Simulation summary

C on O's site with added H near the interface of amorphous HfO2 on amorphous InGaZn4O7, 0.2 Å into the amorphous HfO2 from interface 1 by HISS (remark: one site in one model; includes a wider rearrangement of the stack; an unsure charge correction; its depth differs with its charge; the passivant doesn't stay bonded at the defect; not checked against measurements) → passivation reaction energy referenced to H2 molecules, with the Fermi level at mid-gap of amorphous InGaZn4O7 (negative = exothermic) -1.24 eV
aqueous conversion of [Hf(C9H6NO)(OH)(H2O)5]²⁺ (square antiprismatic, singlet, ligand bound by 1 phenolic O and 1 ring N) to [Hf(C9H7NO)(OH)2(H2O)4]²⁺ (capped octahedral, singlet, ligand bound by 1 phenolic O, protonated at ring N), balanced by liquid water; ligand, in any protonation state: 8-hydroxyquinolinate by ωB97M-V/SMD//B3LYP-D4 with 12 explicit outer waters and a learned potential's vibrations (remark: not checked against measurements; unsure by about 10 kJ/mol) → Gibbs energy change under standard-state conditions at 25 °C 22.0 kJ mol⁻¹
HZO (Pc), F-C pair (F_O–C_O), polar orthorhombic phase, Hf and Zr in alternate (001) planes, charge 0, spin 1/2, on the O site with 1 Hf and 2 Zr at a mean 2.11 Å and the O site with 2 Hf and 2 Zr at a mean 2.19 Å, about C1 symmetry, nucleus: Zr with 6 O at 2.04 to 2.32 Å and 1 C at 2.22 Å, 2.22 Å from the atom with the most spin by DD-PBE0 on HSE06 geometries (remark: this charge is never the stable one; the isotropic part is numerically unsure by about 3 MHz; the isotropic part lacks core polarization) → ⁹¹Zr Fermi contact term A_iso -34.3 MHz
a free-standing (001) film of 6 cation layers cut from polar orthorhombic (Pca21) ZrO2, polar axis c, 1×2 cell, with 2 × (OH⁻ added on the positive face and H⁺ added on the negative face), doped with 1 La for Zr and 1 F for O per 53 Å² cell, dopants in the middle layers by r2SCAN on r2SCAN+rVV10 geometries (remark: not checked against measurements; includes a rearrangement of a face; sensitive to the arrangement of H; its sign can depend on which middle layer the dopants took) → vacuum-level step change ΔΔE_vac (doped minus undoped, positive minus negative side of the polarisation) -1.03 eV
Σ5 (310)[001] symmetric tilt coincidence-site-lattice boundary in CsCl-type IrAl with Cl occupying the Al site, segregation site: most compressed Al, boundary area per solute atom = 0.85 nm² by r2SCAN (remark: not checked against measurements) → energy change on moving the solute from a substitutional site in bulk IrAl to the segregation site 0.65 eV
hafnium diboride (P6/mmm), Rh diffusion via vacancies, substitutional on the Hf site, paired with V_Hf by PBEsol on r2SCAN geometries (remark: not checked against measurements; activation energies built on it missed their lab check) → barrier to migration parallel to the (001) plane 5.17 eV, Em (3D), upper bound 8.70 eV, highest saddle-point energy for solute jumps, relative to the most stable solute–vacancy pair 2.60 eV
gaseous ZrCl3(hfac), name: trichloro(hexafluoroacetylacetonato)zirconium by binary-encounter-Bethe (BEB) theory on G0W0 levels//ωB97X-D3(BJ) (remark: not checked against measurements) → σ_max (total electron-impact ionization) 30.9 Å², peak position of the electron-impact ionization cross section 90 eV
In2O3 (amorphous), In atom (with a share of the trapped electrons; neighbours O at 2.14, 2.18, 2.19 and 2.24 Å; nearest metal In at 3.04 Å; 4.88 Å from the defect) at interstitial H (charge -1; as a hydroxyl; nearest metals In at 2.3 Å, In at 2.7 Å, In at 2.7 Å, In at 2.8 Å and In at 3.1 Å) by r2SCAN (remark: such values missed their lab check, which had only other elements; a learned potential made the glass; it may ionize in a larger cell; metals trap two of the electrons, and in HSE06 such forms are almost never as stable as charge +1; includes a lasting rearrangement of the glass) → C_Q (e²qQ/h) of ¹¹⁵In 148 MHz, EFG tensor asymmetry 0.47
hexagonal ZnO (P63mc) in which B substitutes for 1.39% of the Zn (dopant concentration 5.9×10²⁰ cm⁻³), periodic charge-neutral doping, pristine r2SCAN lattice constants, SOC not included by LAK on r2SCAN geometries (remark: not checked against measurements) → free electrons per dopant 1
pristine (-111) facet of m-HfO2, O atom (bonded to C and Si, and to Hf of the surface) of intact adsorbed SiMe3(OMe), areal coverage of 0.76 per square nanometer by PBEsol ΔSCF on r2SCAN+rVV10 geometries (remark: its lab check passed, but had no case like this) → binding energy Eb of the oxygen 1s level with respect to the vacuum level of the surface without adsorbates (calibrated to one measured line) 538.32 eV, O 1s core-level shift with respect to the substrate line 2.67 eV
InGaZnO4 (P2/m), Tc on Ga's site, Ga and Zn ordered in rows, charge +1, spin 3/2, about Cs symmetry, nucleus: Ga with 5 O at 1.86 to 2.21 Å, 3.41 Å from the atom with the most spin, mean of 2 alike by HSE06 (remark: the isotropic part lacks core polarization) → isotropic hf interaction constant a of ⁶⁹Ga 41.0 MHz, Ga-69 dipolar hyperfine constant A_dip (A∥ = A_iso + 2A_dip) 1.80 MHz
reaction dmap* → CH3N(CH3)CH2C(CH3)O* + H* on Al/Cu-terminated θ-CuAl2(101), dmap: 1-dimethylamino-2-propoxide by rev-vdW-DF2 (remark: not checked against measurements) → reaction energy relative to isolated adsorbed species, without coadsorbate interactions 0.70 eV
the aqueous cleavage of the Ta-O bond of TaO(OH)2-OTaO(OH)2 (a cluster model of Ta2O5) by F⁻, 3 further explicit waters, etchant at 1 mol/L, a path on which the metal first binds the new group by ωB97M-V/C-PCM//B3LYP-D4 (remark: this method missed its lab check; the metal has fewer neighbors than in many solids, so may react far more easily than its film; the metal may hold too few waters; ωB97M-V's barriers on metals are below measured ones; forms with a further bridge, which can be much lower, were left out) → largest free energy barrier at 25 °C measured from the reactants or any preceding minimum 75.2 kJ mol⁻¹, log10 of the per-bond transition state theory rate in s⁻¹ at 25 °C in 1 M etchant -0.4
low-cristobalite SiO2(101) (single-silanol coverage: 4.9 nm⁻²), band of the symmetric C-H stretch of CH2 bonded to C and O (the higher in wavenumber of 2 such; one mode per cell) at the reacting site after the step O-HfCl3* + glycol → O-HfCl2(OCH2CH2OH)* + HCl (earlier: HfCl4 binds at O-H and loses Cl as HCl), 1.6 nm² supercell by rev-vdW-DF2 (remark: not checked against measurements; the product may have lower forms) → infrared intensity per cell for polarization perpendicular to the surface 7.8 km/mol
wurtzite gallium nitride (P63mc), Fe-Cd pair (Fe_Ga–Cd_Ga), lowest formation energy configuration for each q by r2SCAN (remark: not checked against measurements) → trace of the relaxation volume tensor for q = -1, EF at the VBM 9.3 Å^3, relaxation volume at charge -1, Fermi level at the bottom of the conduction band 3.6 Å^3, rate of change of the formation energy with equibiaxial tensile strain in (001), charge -1, Fermi level at the top of the valence band -159 meV/%, lowest slope of formation energy vs. tensile strain among defect orientations, uniaxial stress along [100], charge -1, Fermi level at the valence band maximum -54 meV/%, formation energy change per unit tensile strain under [100] uniaxial stress, highest value over orientations, q = -1, EF at the valence band maximum -52 meV/%
rock-salt magnesium oxide, Cr atom occupying a Mg lattice site (Cr_Mg), charge +1, spin 3/2, about Oh symmetry, nucleus: Mg with 6 O at 2.08 to 2.12 Å, 2.99 Å from the atom with the most spin, mean of 12 alike by DD-PBE0 on HSE06 geometries (remark: the isotropic part lacks core polarization) → isotropic part of the ²⁵Mg hyperfine tensor -0.30 MHz, anisotropic ²⁵Mg hyperfine coupling constant b (A∥ = a + 2b) -0.18 MHz
Ir(111), with a quarter layer of O in fcc hollows (2×2), band of the C-H stretch of CH2 bonded to two C (the 2nd highest in wavenumber of 3 such; one mode per cell) at the reacting site after the step Ru(EtCp)2 → C14H17Ru* + H* (Ru(EtCp)2 dissociates at a C-H bond of an ethyl's CH3), 1.0 nm² supercell by rev-vdW-DF2 (remark: such values missed their lab check in r2SCAN+rVV10; the product may have lower forms) → harmonic wavenumber 2739 1/cm
hexagonal cadmium selenide, Pt interstitial defect (Pt_i), at the chemical-potential limit giving the lowest formation energy, Δμ(Pt) = -0.08 eV (elemental reference) by r2SCAN+rVV10 with HSE06 band edges (remark: a lower state may be missing; not checked against measurements) → defect formation energy ΔHD,q (q = +2, EF = EV) 0.99 eV, defect formation energy ΔHD,q (q = +1, EF = EV) 1.25 eV, defect formation energy ΔHD,q (q = 0, EF = EV) 1.79 eV, energy of defect formation with the Fermi level at the gap centre 1.79 eV
monoclinic gallium oxide, Fe-Ca pair (Fe_Ga–Ca_Ga), charge -1, spin 5/2, on the Ga site with 6 O at a mean 2.00 Å and the Ga site with 6 O at a mean 2.00 Å, about C1 symmetry, nucleus: O with 2 Ga at 1.83 to 1.85 Å and 1 Fe at 1.99 Å, 1.99 Å from the atom with the most spin by HSE06 → site-projected net spin of p character (PAW sphere) 0.071 electrons
vacant O site near the interface of the Al2O3/SiO2 stack on the (001) face of Si, interface 4 (bottom Si(001) face against a-SiO2), d = 1.4 Å into the SiO2, site bonded to 2 Si atoms by HSE06 (remark: one site in one model; one charge is only metastable; this method missed its lab check) → energy of the 0/-1 charge transition level above the valence-band maximum of silicon 1.51 eV, energy from the 0/-1 defect level up to the conduction band minimum of silicon -0.39 eV, E(0/-1) − EV, with EV of amorphous Al2O3 4.68 eV, thermodynamic transition level (0/-1), energy below the conduction band minimum of amorphous Al2O3 0.76 eV, E(0/-1) − EV, with EV of amorphous SiO2 5.17 eV, thermodynamic transition level (0/-1), energy below the conduction band minimum of amorphous SiO2 2.30 eV
the reaction Ti(CH3CH(CH3)O)2* → Ti(CH3CH(CH2)O)(CH3CH(CH3)O)* + H* on Si/Ti-terminated Ti5Si3(0001) by harmonic transition-state theory on optB88-vdW//rev-vdW-DF2 (remark: the same calculation in rev-vdW-DF2 missed its lab check on barriers; the program warned about an electronic state) → lg(k_fwd/s⁻¹) at 200 °C 7.3, lg(k_fwd/s⁻¹) at 300 °C 8.2, lg(k_fwd/s⁻¹) at 400 °C 8.8, log10(k_rev/s⁻¹) at 300 °C, per site at unit coverages -4.8
the reaction Mo(CH2CHCH2)Cp(CO)2* + O* → MoCp(CO)2* + CH2CH(CH2)O* on Mo(321) by harmonic transition-state theory on r2SCAN+rVV10//rev-vdW-DF2 (remark: the same calculation in rev-vdW-DF2 missed its lab check on barriers; an adsorbate's ring lies on the surface, and has nearly left its metal; the path may rise further; the barrier may be far too high, as the path may not begin at the reactant's lowest pose; only an estimate, as no saddle converged) → log10 k_fwd (s⁻¹ per site, unit coverages) at 200 °C -7.7, log10 k_fwd (s⁻¹ per site, unit coverages) at 300 °C -4.0, log10 k_fwd (s⁻¹ per site, unit coverages) at 400 °C -1.4
Zn on Si's site near the interface of pseudomorphic Si0.75Ge0.25 on Si(001), 2.0 Å into the Si from interface 1, at a site bonded to 4 Si by HSE06 (remark: one site in one model; this method missed its lab check) → defect transition level above the valence band of Si0.75Ge0.25 for charge 0 → -1, without lattice relaxation after the transition 0.11 eV, E(q = -1, geometry of q = 0) − E(q = -1, relaxed geometry) 0.07 eV, defect transition level above the valence band of Si0.75Ge0.25 for charge -1 → 0, without lattice relaxation after the transition -0.02 eV, E(q = 0, geometry of q = -1) − E(q = 0, relaxed geometry) 0.05 eV, ΔQ (0/-1) 1.7 amu^½ Å
bare (100)-oriented copper surface, surface Cu atom (bonded to 8 Cu, and to O of the adsorbate; 0.1 Å above the adsorbate-free surface's top heavy atom) beside intact adsorbed acetic acid, areal coverage of 0.99 per square nanometer by PBEsol ΔSCF on r2SCAN+rVV10 geometries → binding energy of the Cu 2p3/2 photoemission line (zero at the Fermi level, calibrated using one measured line) 932.39 eV, Cu 2p3/2 core-level shift with respect to the substrate line -0.42 eV